{"formula": "Mg at the Σ9 (114)[1-10] symmetric tilt grain boundary in fcc Cu", "case": "substituting for Cu 1.0 Å from the boundary plane, one solute atom per 1.08 nm²", "xc": "DFT (r2SCAN)", "remark": "this method missed its lab check", "segregation energy from a substitutional site in bulk Cu (negative if bound) [eV]": -0.09}